- the gas-phase reaction Zr(NH2)4 → Zr(NH2)3 + NH2: PBE0-D3(BJ) r(Zr-N), leaving ligand, reactant geometry 2.047 Å, total Mayer-Wiberg bond order to the leaving ligand 1.02, relaxed force constant of the breaking bond 282 N/m, Q_Bader(L), L = leaving ligand, reactant geometry -0.62 e, electronic dissociation energy with fragments kept at their geometries in the reactant 441 kJ mol⁻¹
- cyclo-CH₂CH₂CH₂CHCH adsorption structure on W(110): RPBE//rev-vdW-DF2 (remark: the same calculation in rev-vdW-DF2 missed its lab check) adsorption energy, with more negative values meaning stronger binding -0.69 eV, E_form using CH₄ gas and H₂ gas as references 4.69 eV
- Mn at the Σ19 (116)[1-10] symmetric tilt grain boundary in bcc Mo, one solute atom per 0.61 nm²: DFT (PBEsol) (remark: the same calculation in r2SCAN missed its lab check) lowest segregation energy, referenced to a substitutional site in bulk Mo (negative values favour segregation) -1.38 eV
- La,Ta-codoped polar orthorhombic ZrO₂ (Pca2₁) with 12.5% La and 12.5% Ta on the cation sites, stress-free, one quasi-random Zr24La4Ta4O64 cell, single domain, axis 1 the long one and 3 along the polarization as counted from fluorite: DFT (r2SCAN) (remark: not checked against measurements; the polar phase is strongly distorted) elastic stiffness constant C11 167 GPa, elastic stiffness constant C22 329 GPa, elastic stiffness constant C33 321 GPa, elastic stiffness constant C23 130 GPa, elastic stiffness constant C13 58 GPa, elastic stiffness constant C12 81 GPa